amorphous form of InGaZnO4, O atom (bonded to 1 Ga and 2 Zn; to 1 Ga and 3 Zn without the defect; 2.69 Å from the defect) at an O vacancy holding two H (charge +2; as one H on metal and a hydroxyl; the missing O was bonded to 1 In, 1 Ga and 1 Zn; nearest metals Ga at 1.8 Å, In at 2.4 Å, Zn at 2.5 Å, Zn at 3.0 Å and Ga at 3.6 Å) by r2SCAN meta-GGA (remark: not checked against measurements; a learned potential made the glass; without the cell's charged background, about 0.2 eV higher per unit of positive charge; with the core hole its sign may differ) → O 1s binding energy shift in the initial-state approximation, relative to the O mean in the pristine film 0.14 eV, O 1s binding energy shift in the initial-state approximation, relative to the same atom without the defect -0.12 eV
bare Ge(100) in the p(2×2) buckled-dimer reconstruction, N atom (in C2H6N; bonded to 2 C, and to Ge of the surface) of the adsorbed product of the step SiMe3(NMe2) → SiMe3* + NMe2*, adsorbate coverage of 0.78 per nm² by r2SCAN on r2SCAN+rVV10 geometries (remark: the product may have lower forms) → ground-state Bader charge of N -1.25 e, N Bader charge (core-hole state, incl. hole charge) -1.19 e, adsorbate Bader electron gain in the core-hole state (overstates charge transfer) 0.32